Computed values

HSE06-D3(BJ)//r2SCAN+rVV10 gives the reaction [C2H2N3]* + HfCp(NMe2)3 → NMe2* + [C2H2N3]Hf(C5H5)(NMe2)2 (HfCp(NMe2)3 = (cyclopentadienyl)tris(dimethylamido)hafnium) at a full inhibitor layer of 1,2,4-triazole (bound by triazole + OH* → C2H2N3* + H2O; 3.4 per nm²), less one molecule per cell, on a-SiO$_{2}$ with an OH site density of 4.1 sites/nm² (1.45 nm² periodic slab model) (remark: not checked against measurements; a higher saddle may lie on the way; an unconfirmed saddle; one patch of a glass that a learned potential made; the slab has a lower form) a transition-state energy (relative to the separated reactants) of -0.28 eV and an activation barrier (from the adsorbed state) of 0.70 eV.
rev-vdW-DF2//r2SCAN+rVV10 predicts that the reaction [C2H3O2]* + HfCp2Cl2 → Cl* + [C2H3O2]Hf(C5H5)2Cl* (HfCp2Cl2 = dichlorobis(cyclopentadienyl)hafnium) at a full inhibitor layer of acetic acid (bound by AcOH → C2H3O2* + ½ H2; 7.4 per nm²), less one molecule per cell, on clean (110) facet of W (1.48 nm² periodic slab model) (remark: not checked against measurements; a structure isn't fully relaxed; from a constrained structure, not a true saddle; the true top may be higher) has a transition-state energy (relative to the separated reactants) of 1.82 eV.
rev-vdW-DF2//r2SCAN+rVV10 predicts that the reaction MoCl5 → MoCl4* + Cl* at a full inhibitor layer of benzenethiol (bound by PhSH + OH* → C6H5S* + H2O; 2.7 per nm²), less one molecule per cell, on a-Al$_{2}$O$_{3}$ with an OH site density of 7.2 sites/nm² (1.11 nm² periodic slab model) (remark: not checked against measurements; one patch of a glass that a learned potential made; the slab has a lower form) has a transition-state energy (relative to the separated reactants) of -0.67 eV, an activation barrier (from the adsorbed state) of 0.88 eV, a shift of the transition-state energy by the inhibitor (inhibited less uninhibited surface, each at its best site) of 0.74 eV and a reaction energy (from the separated reactants to the adsorbed products) of -0.97 eV.
HSE06-D3(BJ)//r2SCAN+rVV10 gives the reaction N-H* + Ru(tmm)(CO)3 → N-Ru(CO)3(tmm·H)* (Ru(tmm)(CO)3 = tricarbonyl(trimethylenemethane)ruthenium) at a full inhibitor layer of CF3COOH (bound by CF3COOH + NH2* → C2O2F3* + NH3; 3.4 per nm²) on amorphous Si3N4 with 4.3 NH2 and 4.3 NH per nm² (1.16 nm² cell) (remark: not checked against measurements; from a constrained structure, not a true saddle; its edge-sharing tetrahedra may be unusually reactive; one patch of a glass that a learned potential made; the slab has a lower form; the true top may be higher) a transition-state energy (relative to the separated reactants) of 1.91 eV, an activation barrier (from the adsorbed state) of 2.34 eV and a shift of the transition-state energy by the inhibitor (inhibited less uninhibited surface, each at its best site) of 1.55 eV.
optB88-vdW//r2SCAN+rVV10 predicts that the reaction [C6H17N2Si]* + Hf(NEtMe)4 → NEtMe* + [C6H17N2Si]Hf(NEtMe)3* (Hf(NEtMe)4 = tetrakis(ethylmethylamido)hafnium) at a full inhibitor layer of bis(dimethylamino)dimethylsilane (bound by SiMe2(NMe2)2 → SiC6H17N2* + ½ H2; 1.9 per nm²) on clean (0001) facet of Ru (1.57 nm² periodic slab model) (remark: not checked against measurements; from a constrained structure, not a true saddle) has a transition-state energy (relative to the separated reactants) of 2.22 eV and an activation barrier (from the adsorbed state) of 3.28 eV.